the gas-phase abstraction BBr3 + H → BBr2 + HBr by ωB97X-D3(BJ) -> distance between the newly bonded H and Br atoms in the second product 1.42 Å, H–Br Mayer bond order in the second product (new bond) 0.99
activated complex in the gas-phase protolytic reaction between TaBr₅ and N₂H₄ that yields Ta(NH₂NH)Br₄ and HBr, singlet pathway, elementary step 2 of 2 by ωB97X-D3(BJ) -> d(H–Br) for the bond formed by the reaction 1.60 Å, MBO of the H–Br bond that forms in the reaction 0.72
the reactant complex of the gas-phase protolysis ScBr3 + CH3OH → Sc(CH3O)Br2 + HBr, singlet by ωB97X-D3(BJ) -> d(H–Br) for the bond formed by the reaction 3.25 Å, MBO of the H–Br bond that forms in the reaction 0.00
pre-reactive complex for the protonolysis reaction TiBr₄ + N₂H₄ → Ti(NH₂NH)Br₃ + HBr in the gas phase, multiplicity: singlet by ωB97X-D3(BJ) -> d(H–Br) for the bond formed by the reaction 2.76 Å, MBO of the H–Br bond that forms in the reaction 0.02
transition state for the gas-phase silylation reaction TaBr₅ + SiH₂Cl₂ → Ta(SiHCl₂)Br₄ + HBr, singlet PES by ωB97X-D3(BJ) -> interatomic distance R(H-Br) of the incipient bond 1.52 Å, Mayer bond order of the developing hydrogen–bromine bond 0.67
transition state for the gas-phase silylation reaction MoO₂Br₂ + SiH₂Cl₂ → MoO₂(SiHCl₂)Br + HBr, singlet PES by ωB97X-D3(BJ) -> interatomic distance R(H-Br) of the incipient bond 1.53 Å, Mayer bond order of the developing hydrogen–bromine bond 0.64